Calculated properties

* alpha-tungsten, H interstitial migration, path: the lowest for long-range travel: RPBE (remark: the same calculation in PBEsol missed its lab check) migration volume (positive if pressure raises the barrier) 0.1 Å3, strain derivative of the migration barrier for biaxial strain in the (110) plane (tensile positive), minimum over orientations -47 meV/%, dE_m/dε for in-plane biaxial strain, (110) plane (ε > 0 in tension, max. over orientations) 7 meV/%, lowest (signed) strain coefficient of the migration energy among orientations, under uniaxial tension along [100] -30 meV/%, maximum strain derivative of the migration barrier over orientations, uniaxial stress along [100] (tensile strain positive) 13 meV/%
* diamond cubic Si (Fd-3m), La migration by the interstitial mechanism, path: the lowest for long-range travel, charge +3: HSE06 (remark: a change of spin could lower the barrier; the same calculation in r2SCAN missed its lab check) migration volume (positive if pressure raises the barrier) 0.0 Å3, strain derivative of the migration barrier for biaxial strain in the (001) plane (tensile positive), minimum over orientations -48 meV/%, dE_m/dε for in-plane biaxial strain, (001) plane (ε > 0 in tension, max. over orientations) 24 meV/%, lowest (signed) strain coefficient of the migration energy among orientations, under uniaxial tension along [110] -93 meV/%, maximum strain derivative of the migration barrier over orientations, uniaxial stress along [110] (tensile strain positive) 53 meV/%
* hafnium oxide (Pca2₁), S interstitial migration, path: the lowest for long-range travel along one line, charge -2: HSE06 (remark: a rival form or path lies close; not checked against measurements) migration volume (positive if pressure raises the barrier) -0.4 Å3, slope of migration energy vs. tensile biaxial strain in the (001) plane 47 meV/%, strain derivative of the migration barrier for uniaxial stress along [100] (tensile strain positive) -11 meV/%
* β-Ga2O3 (C2/m), K migration by the interstitial mechanism, path: the lowest for long-range travel along one line, charge +1: r²SCAN (remark: a rival form or path lies close; not checked against measurements) migration volume (positive if pressure raises the barrier) -0.2 Å3, slope of migration energy vs. tensile biaxial strain in the (001) plane -228 meV/%, strain derivative of the migration barrier for uniaxial stress along [100] (tensile strain positive) -89 meV/%
* ZrSiO4 (I41/amd), F migration by the interstitial mechanism, path: the lowest for long-range travel along one line, charge -1: r²SCAN (remark: a rival form or path lies close; not checked against measurements) migration volume (positive if pressure raises the barrier) -0.3 Å3, slope of migration energy vs. tensile biaxial strain in the (001) plane 49 meV/%, lowest (signed) strain coefficient of the migration energy among orientations, under uniaxial tension along [100] -1 meV/%, maximum strain derivative of the migration barrier over orientations, uniaxial stress along [100] (tensile strain positive) 47 meV/%
* α-Al2O3 (R-3c), Li migration by the interstitial mechanism, path: the lowest for long-range travel within one plane, charge +1: GGA-PBEsol (remark: a rival form or path lies close; not checked against measurements) migration volume (positive if pressure raises the barrier) 6.1 Å3, slope of migration energy vs. tensile biaxial strain in the (001) plane -122 meV/%, lowest (signed) strain coefficient of the migration energy among orientations, under uniaxial tension along [100] -75 meV/%, maximum strain derivative of the migration barrier over orientations, uniaxial stress along [100] (tensile strain positive) -17 meV/%
* zinc-blende GaAs (F-43m), Sn migration by the vacancy mechanism, path: the lowest for long-range travel, on Ga's site, paired with a vacancy of Ga, charge -2: r²SCAN (remark: a rival form or path lies close; this method missed its lab check) migration volume (positive if pressure raises the barrier) 2.2 Å3, strain derivative of the migration barrier for biaxial strain in the (001) plane (tensile positive), minimum over orientations -63 meV/%, dE_m/dε for in-plane biaxial strain, (001) plane (ε > 0 in tension, max. over orientations) 76 meV/%, lowest (signed) strain coefficient of the migration energy among orientations, under uniaxial tension along [110] -33 meV/%, maximum strain derivative of the migration barrier over orientations, uniaxial stress along [110] (tensile strain positive) 53 meV/%
* ordered Hf₀.₅Zr₀.₅O₂ (Pc), Co interstitial migration, an ordered alloy, path: the lowest for long-range travel along one line, charge +3: GGA-PBEsol (remark: a change of spin could lower the barrier; a rival form or path lies close; not checked against measurements) migration volume (positive if pressure raises the barrier) 0.1 Å3
* zinc-blende Si₀.₅Ge₀.₅, P interstitial migration, an ordered alloy, path: the lowest for long-range travel, charge +1: r²SCAN (remark: a rival form or path lies close; not checked against measurements) migration volume (positive if pressure raises the barrier) -3.5 Å3, strain derivative of the migration barrier for biaxial strain in the (001) plane (tensile positive), minimum over orientations -14 meV/%, dE_m/dε for in-plane biaxial strain, (001) plane (ε > 0 in tension, max. over orientations) 76 meV/%, lowest (signed) strain coefficient of the migration energy among orientations, under uniaxial tension along [110] -73 meV/%, maximum strain derivative of the migration barrier over orientations, uniaxial stress along [110] (tensile strain positive) 94 meV/%
* bixbyite yttrium oxide, As interstitial migration, path: the lowest for long-range travel, charge -1: r²SCAN (remark: a rival form or path lies close; not checked against measurements) migration volume (positive if pressure raises the barrier) -0.9 Å3, strain derivative of the migration barrier for biaxial strain in the (001) plane (tensile positive), minimum over orientations -112 meV/%, dE_m/dε for in-plane biaxial strain, (001) plane (ε > 0 in tension, max. over orientations) 74 meV/%, lowest (signed) strain coefficient of the migration energy among orientations, under uniaxial tension along [110] -91 meV/%, maximum strain derivative of the migration barrier over orientations, uniaxial stress along [110] (tensile strain positive) 85 meV/%
* 4H-SiC (P63mc), W migration by the interstitial mechanism, path: the lowest for long-range travel within one plane, charge 0: r²SCAN (remark: a rival form or path lies close; not checked against measurements) migration volume (positive if pressure raises the barrier) 6.2 Å3, slope of migration energy vs. tensile biaxial strain in the (001) plane 56 meV/%, lowest (signed) strain coefficient of the migration energy among orientations, under uniaxial tension along [100] -53 meV/%, maximum strain derivative of the migration barrier over orientations, uniaxial stress along [100] (tensile strain positive) 103 meV/%
* rutile tin dioxide, As interstitial migration, path: the lowest for long-range travel, charge +3: GGA-PBEsol (remark: depends on the cell's size; a rival form or path lies close; not checked against measurements) migration volume (positive if pressure raises the barrier) -1.2 Å3, slope of migration energy vs. tensile biaxial strain in the (001) plane 238 meV/%, strain derivative of the migration barrier for uniaxial stress along [100] (tensile strain positive) 46 meV/%
* niobium (Im3̄m), migration of the Ga_{Nb}–Vac_{Nb} pair, path: the lowest for long-range travel: GGA-PBEsol (remark: an unconfirmed saddle; this method missed its lab check) migration volume (positive if pressure raises the barrier) 1.8 Å3
* rhodium (Fm3̄m), He interstitial migration, path: the lowest for long-range travel: r²SCAN (remark: the same calculation in PBEsol missed its lab check) migration volume (positive if pressure raises the barrier) 0.8 Å3, strain derivative of the migration barrier for biaxial strain in the (111) plane (tensile positive), minimum over orientations -49 meV/%, dE_m/dε for in-plane biaxial strain, (111) plane (ε > 0 in tension, max. over orientations) 9 meV/%, lowest (signed) strain coefficient of the migration energy among orientations, under uniaxial tension along [100] -7 meV/%, maximum strain derivative of the migration barrier over orientations, uniaxial stress along [100] (tensile strain positive) -2 meV/%
* rutile germanium dioxide, Ga interstitial migration, path: the lowest for long-range travel along one line, charge +3: HSE06 (remark: a rival form or path lies close; not checked against measurements) migration volume (positive if pressure raises the barrier) -0.3 Å3, slope of migration energy vs. tensile biaxial strain in the (001) plane -92 meV/%, strain derivative of the migration barrier for uniaxial stress along [100] (tensile strain positive) -25 meV/%
* wurtzite ZnO (P63mc), C migration by the interstitial mechanism, path: the lowest for long-range travel within one plane, charge +4: GGA-PBEsol (remark: a rival form or path lies close; not checked against measurements) migration volume (positive if pressure raises the barrier) -2.2 Å3, slope of migration energy vs. tensile biaxial strain in the (001) plane 55 meV/%, lowest (signed) strain coefficient of the migration energy among orientations, under uniaxial tension along [100] 4 meV/%, maximum strain derivative of the migration barrier over orientations, uniaxial stress along [100] (tensile strain positive) 20 meV/%
* Mo (Im-3m), Sn migration by the vacancy mechanism, path: the lowest for long-range travel, on Mo's site, paired with a vacancy of Mo: RPBE (remark: the same calculation in PBEsol missed its lab check) migration volume (positive if pressure raises the barrier) 0.5 Å3, strain derivative of the migration barrier for biaxial strain in the (110) plane (tensile positive), minimum over orientations -51 meV/%, dE_m/dε for in-plane biaxial strain, (110) plane (ε > 0 in tension, max. over orientations) 52 meV/%, lowest (signed) strain coefficient of the migration energy among orientations, under uniaxial tension along [100] -10 meV/%, maximum strain derivative of the migration barrier over orientations, uniaxial stress along [100] (tensile strain positive) 8 meV/%
* diamond-cubic Ge (Fd-3m), C migration by the interstitial mechanism, path: the lowest for long-range travel, charge 0: GGA-PBEsol (remark: the same calculation in r2SCAN missed its lab check) migration volume (positive if pressure raises the barrier) 3.0 Å3, strain derivative of the migration barrier for biaxial strain in the (001) plane (tensile positive), minimum over orientations -31 meV/%, dE_m/dε for in-plane biaxial strain, (001) plane (ε > 0 in tension, max. over orientations) 18 meV/%, lowest (signed) strain coefficient of the migration energy among orientations, under uniaxial tension along [110] -58 meV/%, maximum strain derivative of the migration barrier over orientations, uniaxial stress along [110] (tensile strain positive) 33 meV/%
* α-cobalt, migration of the Si_{Co}–Vac_{Co} pair, path: the lowest for long-range travel within one plane: GGA-PBEsol (remark: a rival form or path lies close; the same calculation in RPBE missed its lab check) migration volume (positive if pressure raises the barrier) 1.3 Å3, slope of migration energy vs. tensile biaxial strain in the (001) plane -42 meV/%, lowest (signed) strain coefficient of the migration energy among orientations, under uniaxial tension along [100] -35 meV/%, maximum strain derivative of the migration barrier over orientations, uniaxial stress along [100] (tensile strain positive) 34 meV/%
* MnP-type NiSi (Pnma), P migration by the vacancy mechanism, path: the lowest for long-range travel, on Si's site, paired with a vacancy of Si: RPBE (remark: a rival form or path lies close; not checked against measurements) migration volume (positive if pressure raises the barrier) 5.5 Å3, slope of migration energy vs. tensile biaxial strain in the (001) plane -72 meV/%, strain derivative of the migration barrier for uniaxial stress along [100] (tensile strain positive) -47 meV/%
* C (Fd-3m), Au migration by the interstitial mechanism, path: the lowest for long-range travel, charge +1: r²SCAN (remark: this method missed its lab check) migration volume (positive if pressure raises the barrier) 0.7 Å3, strain derivative of the migration barrier for biaxial strain in the (001) plane (tensile positive), minimum over orientations -149 meV/%, dE_m/dε for in-plane biaxial strain, (001) plane (ε > 0 in tension, max. over orientations) 154 meV/%, lowest (signed) strain coefficient of the migration energy among orientations, under uniaxial tension along [110] -161 meV/%, maximum strain derivative of the migration barrier over orientations, uniaxial stress along [110] (tensile strain positive) 313 meV/%
* alpha-titanium (P6₃/mmc), migration of the Cu_{Ti}–Vac_{Ti} pair, path: the lowest for long-range travel within one plane: GGA-PBEsol (remark: a rival form or path lies close; this method missed its lab check) migration volume (positive if pressure raises the barrier) 2.3 Å3, slope of migration energy vs. tensile biaxial strain in the (001) plane -60 meV/%, lowest (signed) strain coefficient of the migration energy among orientations, under uniaxial tension along [100] -44 meV/%, maximum strain derivative of the migration barrier over orientations, uniaxial stress along [100] (tensile strain positive) 36 meV/%
* quartz (silica) (P3₂21), Au interstitial migration, path: the lowest for long-range travel along one line, charge -1: HSE06 (remark: a rival form or path lies close; not checked against measurements) migration volume (positive if pressure raises the barrier) -4.6 Å3, slope of migration energy vs. tensile biaxial strain in the (001) plane 29 meV/%, lowest (signed) strain coefficient of the migration energy among orientations, under uniaxial tension along [100] -4 meV/%, maximum strain derivative of the migration barrier over orientations, uniaxial stress along [100] (tensile strain positive) 24 meV/%
* zinc-blende indium phosphide (F4̄3m), Mg interstitial migration, path: the lowest for long-range travel, charge +2: HSE06 (remark: the same calculation in r2SCAN missed its lab check) migration volume (positive if pressure raises the barrier) 1.9 Å3, slope of migration energy vs. tensile biaxial strain in the (001) plane -7 meV/%, lowest (signed) strain coefficient of the migration energy among orientations, under uniaxial tension along [110] -15 meV/%, maximum strain derivative of the migration barrier over orientations, uniaxial stress along [110] (tensile strain positive) 7 meV/%
* w-aluminum nitride, migration of the Sc_{Al}–Vac_{Al} pair, path: the lowest for long-range travel within one plane, charge -3: HSE06 (remark: a rival form or path lies close; not checked against measurements) migration volume (positive if pressure raises the barrier) -0.8 Å3, slope of migration energy vs. tensile biaxial strain in the (001) plane 184 meV/%, lowest (signed) strain coefficient of the migration energy among orientations, under uniaxial tension along [100] 6 meV/%, maximum strain derivative of the migration barrier over orientations, uniaxial stress along [100] (tensile strain positive) 169 meV/%
* wurtzite beryllium oxide (P6₃mc), C interstitial migration, path: the lowest for long-range travel, charge -2: r²SCAN (remark: a rival form or path lies close; not checked against measurements) migration volume (positive if pressure raises the barrier) 0.9 Å3, slope of migration energy vs. tensile biaxial strain in the (001) plane 30 meV/%, lowest (signed) strain coefficient of the migration energy among orientations, under uniaxial tension along [100] -73 meV/%, maximum strain derivative of the migration barrier over orientations, uniaxial stress along [100] (tensile strain positive) 137 meV/%
* hexagonal close-packed ruthenium, Vac_{Ru} migration, path: a nearest-neighbour hop in the basal plane: GGA-PBEsol (remark: this method missed its lab check) migration volume (positive if pressure raises the barrier) 2.7 Å3, slope of migration energy vs. tensile biaxial strain in the (001) plane -74 meV/%, lowest (signed) strain coefficient of the migration energy among orientations, under uniaxial tension along [100] -58 meV/%, maximum strain derivative of the migration barrier over orientations, uniaxial stress along [100] (tensile strain positive) 34 meV/%
* sinoite (disilicon dinitride oxide), As interstitial migration, path: the lowest for long-range travel along one line, charge -1: HSE06 (remark: a rival form or path lies close; not checked against measurements) migration volume (positive if pressure raises the barrier) 9.8 Å3, slope of migration energy vs. tensile biaxial strain in the (001) plane -150 meV/%, strain derivative of the migration barrier for uniaxial stress along [100] (tensile strain positive) -16 meV/%
* monoclinic zirconia (P2₁/c), Be interstitial migration, path: the lowest for long-range travel along one line, charge +2: r²SCAN (remark: energies and stresses disagree on it; not checked against measurements) migration volume (positive if pressure raises the barrier) 4.1 Å3
* wurtzite gallium nitride, migration of the P_{N}–Vac_{N} pair, path: the lowest for long-range travel, charge +1: HSE06 (remark: a rival form or path lies close; not checked against measurements) migration volume (positive if pressure raises the barrier) 2.8 Å3, slope of migration energy vs. tensile biaxial strain in the (001) plane -125 meV/%, lowest (signed) strain coefficient of the migration energy among orientations, under uniaxial tension along [100] -103 meV/%, maximum strain derivative of the migration barrier over orientations, uniaxial stress along [100] (tensile strain positive) 57 meV/%
* silver (Fm3̄m), migration of the Si_{Ag}–Vac_{Ag} pair, path: the lowest for long-range travel: GGA-PBEsol (remark: a rival form or path lies close; this method missed its lab check) migration volume (positive if pressure raises the barrier) 2.8 Å3, strain derivative of the migration barrier for biaxial strain in the (111) plane (tensile positive), minimum over orientations -33 meV/%, dE_m/dε for in-plane biaxial strain, (111) plane (ε > 0 in tension, max. over orientations) -13 meV/%, lowest (signed) strain coefficient of the migration energy among orientations, under uniaxial tension along [100] -31 meV/%, maximum strain derivative of the migration barrier over orientations, uniaxial stress along [100] (tensile strain positive) 11 meV/%
* CuAu-I ordered In₀.₅Ga₀.₅As (P4̄m2), Cr interstitial migration, an ordered alloy, path: the lowest for long-range travel within one plane, charge +1: HSE06 (remark: a rival form or path lies close; not checked against measurements) migration volume (positive if pressure raises the barrier) 4.8 Å3, slope of migration energy vs. tensile biaxial strain in the (001) plane -23 meV/%, min. dE_m/dε over orientations (uniaxial stress ∥ [100], tetragonal cell, tensile ε > 0) -14 meV/%, maximum strain derivative of the migration barrier over orientations, for tensile strain under uniaxial stress along [100] of the tetragonal cell -9 meV/%